Simulation summary

- zinc blende SiC, P on the Si site, 3C polytype, charge +1, Td symmetry, atom: the defect's P, with 4 C as neighbours: r2SCAN largest principal self-force constant with all other atoms frozen 30.3 eV/Å², middle eigenvalue of the on-site force-constant matrix with all other atoms held fixed 30.3 eV/Å², on-site force constant along the softest direction (all other atoms fixed) 30.1 eV/Å²
- monoclinic ZrO2, La on the Zr site, charge 0, spin 1/2, about C1 symmetry, nucleus: Zr with 7 O at 2.03 to 2.47 Å, 2.05 Å from the atom with the most spin: HSE06 (remark: a lower, rearranged state exists) quadrupolar coupling constant of ⁹¹Zr 28.7 MHz, electric field gradient asymmetry parameter 0.63, site spin magnetisation (Voronoi-cell integration) -0.016 electrons, s-orbital spin population in the atom's PAW sphere -0.003 electrons, PAW-sphere p spin population of the atom -0.001 electrons, d contribution to the site's PAW-sphere spin magnetisation -0.012 electrons
- HfMoP in P-62m, No. 189, r2SCAN-relaxed structure: PBEsol average carrier speed at the Fermi level 3.38 ×10⁵ m/s
- O vacancy decorated with two H atoms in amorphous InGaZnO4 quenched at 3 K/ps: HISS (remark: a learned potential made the glass; not checked against measurements) site-to-site standard deviation of the H incorporation energy into the vacancy from H2 gas, per H, q = 0 (empty) and q = 0 (filled), E_F at the CBM 0.27 eV, site-to-site standard deviation of the H incorporation energy into the vacancy from H2 gas, per H, q = +2 (empty) and q = 0 (filled), E_F at the CBM 0.44 eV
- perovskite SrTiO3 with 1 Ga for Ti and 1 F for O in 4 formula units, lowest arrangement found, stress-free, space group Pm, pseudocubic axes a ≤ b ≤ c: PBEsol on r2SCAN+rVV10 geometries (remark: not checked against measurements) avg. F Born effective charge (BEC, aa component) -1.23 e, average Born dynamical charge of F along b -1.47 e, mean cc component of the Born effective charge tensor of F -2.24 e
- O vacancy near the amorphous Al2O3/amorphous In3GaZn2O8 interface, 6.7 Å into the amorphous In3GaZn2O8 from interface 2, total charge +1, reaction: H in the O vacancy → the vacancy + H on a nearby anion: HSE06 + transition-state theory with a kT/h prefactor (remark: one path at one site in one model; not checked against measurements) log10(k_f/s⁻¹) with zero-point energy correction at 125 °C 7.7, log10(k_f/s⁻¹) with zero-point energy correction at 400 °C 10.1
- coherent epitaxial Cu film on Pd(111): r2SCAN+rVV10 biaxial misfit strain relative to the film's own fcc (111) plane (tensile positive) 9.3 %
- gas-phase dissociative ionization e⁻ + GeMe3I → GeMe3 + I⁺ + 2 e⁻: r2SCAN-D4//ωB97X-D3(BJ) (remark: not checked against measurements) thermodynamic energy threshold E_thr at 0 K 13.52 eV
- the gas-phase ion-pair formation e⁻ + Cr(PF3)3 → Cr(PF3)2⁺ + PF3⁻ + e⁻: B2GP-PLYP-D3(BJ)//ωB97X-D3(BJ) (remark: not checked against measurements; a ground state's spin is unsure) thermodynamic energy threshold E_thr at 0 K 6.82 eV
- the reaction Mo(CH2CHCH2)Cp(CO)2(g) → Mo(s) + CH2CCH2(g) + 5/2 C2H2(g) + 2 CO(g) + 1/2 H2(g): RPBE//rev-vdW-DF2 (remark: this method missed its lab check, putting depositions too far uphill) reaction energy without zero-point or thermal corrections 7.90 eV, ΔG_rxn (200 °C, each gas at 1 bar) 3.56 eV, ΔG_rxn (300 °C, each gas at 1 bar) 2.76 eV, ΔG_rxn (400 °C, each gas at 1 bar) 1.97 eV
- freestanding (001)-oriented brookite (Pbca) TiO2 film 6 cation layers thick, orientation given for a 9.2 × 5.4 × 5.1 Å bulk cell, each surface carrying 1 adsorbed NH3 per 50 Å²: r2SCAN+rVV10 (remark: not checked against measurements; sensitive to the arrangement of H; the k-mesh can miss a band edge) E_vac − E_VBM averaged over both surfaces 6.26 eV, electron affinity χ (two-surface average) 3.68 eV, calculated electronic band gap (counting any surface states) 2.59 eV
- monoclinic Ga2O3, Na on the Ga site, charge -1, spin 1/2, on the Ga site with 6 O at a mean 2.00 Å, about C1 symmetry, nucleus: Ga with 4 O at 1.83 to 1.85 Å, 3.16 Å from the atom with the most spin: HSE06 (remark: the isotropic part lacks core polarization) ⁶⁹Ga A-tensor eigenvalue of least magnitude -5.93 MHz, gallium-69 hyperfine parameter along the principal axis of second-strongest coupling -6.86 MHz, largest-magnitude principal value of the ⁶⁹Ga hyperfine tensor -7.34 MHz
- gaseous SeOCl2, name: dichlorooxoselenium: binary-encounter-Bethe (BEB) theory on Hartree-Fock orbitals with an ωB97M-V threshold (remark: not checked against measurements) total electron-impact ionization cross section at 12 eV 0.0947 Å², total electron-impact ionization cross section at 15 eV 0.888 Å², total electron-impact ionization cross section at 20 eV 3.15 Å², total electron-impact ionization cross section at 30 eV 6.51 Å², total electron-impact ionization cross section at 50 eV 9.49 Å², total electron-impact ionization cross section at 70 eV 10.2 Å²
- cleavage of adsorbed TiI2 into adsorbed TiI and one I adatom on the Si-terminated (021) face of TiSi2 in the C49 structure (lattice constants ordered a < c < b): optB88-vdW//rev-vdW-DF2 (remark: the same calculation in rev-vdW-DF2 missed its lab check) activation energy (E_a) relative to the adsorbed reactant state 0.41 eV
- N2 adsorbed on silicon (100)-(2×1) with one OH and one H on every dimer, the OH groups lined up on the same side of the row, molecular adsorbate, areal density 0.85 nm⁻²: r2SCAN+rVV10 (remark: not checked against measurements) adsorbate binding energy E_b (more negative = stronger binding) -0.13 eV
- wurtzite GaN with Mg on 8.33% of the cation sites and Hf on 8.33% of the cation sites, (0001) film at -2% biaxial strain, one quasi-random Ga40Mg4Hf4N48 cell: r2SCAN+rVV10 (remark: not checked against measurements) unit-cell dimension a 3.164 Å, c 5.258 Å
- gaseous ReO(NH2), name: amidooxorhenium: ωB97M-V//ωB97X-D3(BJ) electronic energy of the S = 2 state relative to the S = 1 state 0.53 eV
- self-trapped holes (a peroxide at charge +2) in amorphous In-Ga-Zn oxide (In:Ga:Zn = 3:2:1), on atoms within a few Å of an O site at the top of the valence band, originally bonded to Zn at 1.90 Å, Ga at 1.90 Å, Zn at 1.97 Å, In at 2.18 Å, Fermi level at the conduction band minimum, against the perfect film: HSE06 (relaxed in HSE06) (remark: a learned potential made the glass; not checked against measurements, and a related check on crystals missed; one site in one model) energy required to form the defect in charge state +2 3.08 eV
- GaP in F-43m, No. 216, Tl_Ga at the (110) APB, after in-plane sliding from the ideal configuration, defect charge 0, with respect to the same defect in the bulk: PBEsol on rescaled r2SCAN geometries (VASP) (remark: not checked against measurements; the reference site may not be converged) relative energy of the site adjacent to 3 P and 1 Ga atoms at a distance of 0.9 Å from the middle of the fault -0.238 eV, E_seg (2.9 Å from the fault midplane, coordinated by 4 P) -0.108 eV
- Nb adatom on a free-standing 1H-MoSe2 monolayer with two neighbouring V_Se2 column vacancies, top and bottom Se missing in each, saddle-point geometry for through-sheet diffusion: r2SCAN+rVV10 distance from the sheet's mid-plane 0.83 Å, Bader charge of Nb 1.01 e, Hirshfeld magnetic moment of Nb 0.01 μB, net magnetic moment (spin) 1 μB, closest Nb–Mo distance 2.44 Å, closest Nb–Se distance 2.62 Å
- rearrangement of Ti(NH)Cl2* into Ti(HCl)NCl* on the N/Ti termination of TiN(100): optB88-vdW//rev-vdW-DF2 (remark: the same calculation in rev-vdW-DF2 missed its lab check) activation energy (E_a) relative to the adsorbed reactant state 3.00 eV
- interstitial H near the interface of Si3N4 on the polar faces of Al0.25Ga0.75N, 5.8 Å into the Al0.25Ga0.75N from interface 2, the N face, (000-1), of Al0.25Ga0.75N against Si3N4, bonded to 1 N at charge +1, bonded to 3 Al at charge -1: HSE06 (remark: one site in one model; its depth differs with its charge; this method missed its lab check) thermodynamic charge transition level ε(+1/-1) referenced to the Al0.25Ga0.75N valence band maximum 3.26 eV, distance below the Al0.25Ga0.75N CBM of the Fermi level at which charge states +1 and -1 have equal formation energy 0.46 eV, (+1/-1) charge transition level above the VBM of amorphous Si3N4 2.86 eV, depth of the (+1/-1) defect level below the conduction band edge of amorphous Si3N4 1.58 eV
- SiMe3Cl adsorbed on a free sheet of graphene, molecular adsorbate, areal density 0.77 nm⁻²: r2SCAN+rVV10 substrate deformation energy E_def,sub 0.00 eV, E_def(adsorbate) 0.00 eV, adsorbate-surface interaction energy E_int at the adsorbed geometry -0.36 eV, dispersion component of the adsorption energy from the nonlocal correlation functional -0.25 eV
- organosilicate glass (SiCOH) with CH3/Si = 1 (Si22C22O33H66 model), reaction Si-O + H2 → Si-H + H-O of one molecule with one Si-O bond, for one representative 1.64 Å Si–O bond, attacked Si coordinated by 2 O and 2 C, leaving O by 2 Si, Si–O–Si angle 149°: PBE0-D3(BJ) on r2SCAN+rVV10 geometries (remark: the same calculation in r2SCAN+rVV10 missed its lab check on reaction energies; the glass is a bond-switching model) energy of reaction from the separated gas molecule and glass, negative when energetically favored 1.06 eV
- BN in F-43m, No. 216, interstitial Cu atom, charge state +1, free-carrier scattering neglected, defect concentration 1 × 10²⁰ cm⁻³: HSE06 (partly with r2SCAN force constants) + T-matrix and Boltzmann transport (remark: the same calculation in r2SCAN missed its lab check on dopants that give free carriers; the defect's scattering is probably a little low; from a small supercell, whose images affect the defect strongly) mean phonon scattering rate at 3 THz due solely to defect-induced IFC changes 9.8 ns⁻¹, mean phonon scattering rate at 4 THz due solely to defect-induced IFC changes 62 ns⁻¹, mean phonon scattering rate at 6 THz due solely to defect-induced IFC changes 790 ns⁻¹, mean phonon scattering rate at 8 THz due solely to defect-induced IFC changes 180 ns⁻¹, mean phonon scattering rate at 12 THz due solely to defect-induced IFC changes 140 ns⁻¹, mean phonon scattering rate at 16 THz due solely to defect-induced IFC changes 170 ns⁻¹
- gas-phase reaction Rh2Cl2(PF3)4 → Rh2Cl2(PF3)3 + PF3: ωB97M-V//PBE0-D3(BJ) (remark: not checked against measurements) enthalpy of reaction at 298 K 196.8 kJ/mol
- tungsten (110) surface (bcc) with one chemisorbed or physisorbed sulfur atom per cell, surface area per cell: 114 Å²: PBEsol + Boltzmann transport (remark: the same calculation in r2SCAN missed its lab check) degree of diffuse electron scattering, 1 - p (0 when purely specular) 0.195, current-direction-averaged slope of film resistivity versus inverse thickness per surface, thick-film limit 2.61 μΩ cm nm, Δρ·d per surface, thick-film limit, I ∥ [001] 2.78 μΩ cm nm, Δρ·d per surface, thick-film limit, I ∥ [1-10] 2.45 μΩ cm nm, non-specular (diffuse) scattering cross section per defect 15.3 Å², increase in ρt over the clean surface, normalized to 1 defect per nm² 2.06 μΩ cm nm
- gaseous In(allyl)2, name: bis(allyl)indium: CCSD(T)//ωB97X-D3(BJ) (remark: not checked against measurements) vertical IE 6.53 eV, IE_ad 5.99 eV, vertical electron affinity 1.47 eV, adiabatic EA 1.89 eV, vertical detachment energy (VDE) of the anion 2.09 eV
- methylated amorphous SiO2 with 2.8 Si-CH3/nm² and 1.4 OH/nm² (model of SiOCH), reaction Ru(tmm)(CO)3 → Ru(tmm)(CO)2* + CO (Ru(tmm)(CO)3 = tricarbonyl(trimethylenemethane)ruthenium) at a full inhibitor layer of HCOOH (bound by HCOOH + OH* → CHO2* + H2O; 1.4 per nm²), less one molecule per cell,, surface cell area 1.45 nm², p = 10 Pa: transition-state theory on HSE06-D3(BJ)//r2SCAN+rVV10 (remark: not checked against measurements; an unconfirmed saddle; one patch of a glass that a learned potential made; the slab may have a lower form; with estimated vibrations) activation energy of the reaction from the adsorbed state, from the local Arrhenius slope at 250 °C 1.79 eV, log10 of the rate constant from the adsorbed state in s⁻¹ at 250 °C -4.2, decadic logarithm of the reverse reaction rate constant, k in s⁻¹, at 250 °C 8.9, log10 of the probability of reaction per gas-surface collision at 250 °C -17.1
- ceria (CeO2) in Fm-3m, No. 225, Sc on the Ce site: r2SCAN with HSE06 band edges (remark: less sure for a partly filled d or f shell; r2SCAN misplaces the host's 4f levels; the host's gap may be too narrow; this method missed its lab check) (+1/+2) double donor level above the valence band 0.92 eV, (+1/+2) double donor level below the conduction band 2.71 eV, (−1/+1) transition level above the valence band 1.22 eV, (−1/+1) transition level below the conduction band 2.41 eV
- HfO2 in Pca2_1, No. 29, C on the O site complexed with Si on the Hf site, lowest-energy configuration for each charge state: DD-r2SCAN (remark: not checked against measurements) algebraically smallest eigenvalue of P_ij, the elastic dipole tensor, in the -2 charge state with E_F at the valence-band edge (positive if the crystal expands) -6.1 eV, intermediate principal double-force moment of the defect (elastic dipole, positive = expansive), charge -2, Fermi level at the top of the valence band 10.0 eV, highest elastic dipole principal value for the defect with charge -2, Fermi level at the top of the valence band (expansion positive) 17.4 eV
- amorphous InGaZnO_x (In/Ga/Zn molar ratio 2/2/1), O atom (bonded to 3 In and 1 Zn; 2.48 Å from the defect) at interstitial H (charge +1; as a hydroxyl; nearest metals In at 2.5 Å, In at 2.7 Å, In at 2.7 Å, In at 2.7 Å and Zn at 2.7 Å): r2SCAN (remark: not checked against measurements; a learned potential made the glass; includes a lasting rearrangement of the glass; without the cell's charged background, about 0.2 eV higher per unit of positive charge; with the core hole its sign may differ) O 1s XPS binding energy shift (initial-state approximation) referenced to the mean of all O sites in the defect-free film -0.20 eV, initial-state chemical shift of the O 1s XPS binding energy from the same atom's defect-free value -0.05 eV